| formula | symmetry | case | theory | result |
|---|---|---|---|---|
| orthorhombic VRh | Cmmm | -0.8% uniaxial strain along [001] | hybrid DFT (HSE06) | softest optical mode frequency at q = 0 (negative if unstable) 155.2 cm^-1 |
| Sc2S3 | R-3c | +1.6% biaxial strain in the (11-20) plane, other dimensions held | DFT (r2SCAN) | static k value 23 |
| cubic LiLuPdSn | F$\bar{4}$3m | - | hybrid DFT (HSE06) | volume 18 Å³/atom |
| CsLi₂RhCl₆ | R-3, No. 148 | at 6 GPa | SevenNet-0 (machine-learned potential) | volume 22 Å³/atom |
| cubic ScPdBi | F$\bar{4}$3m | on the lattice of LaPdBi | DFT (r2SCAN) | mean nearest-neighbour distance 2.999 Å; average Sc-site bond length (4 nearest neighbors) 2.999 Å |
| orthorhombic LuGaO$_{3}$ | Imma | - | DFT (r2SCAN) | volume 11 Å³/atom |
| Li2YAlSeS3 | Pm | on the lattice of Li2YScSeS3 | hybrid DFT (HSE06) | computed E$_{g}$ 2.2 eV |
| rhombohedral SrBi$_{2}$ZrO$_{6}$ | R3 | at 8 GPa | HSE12s | computed direct gap E$_{g}$,dir 4.261 eV |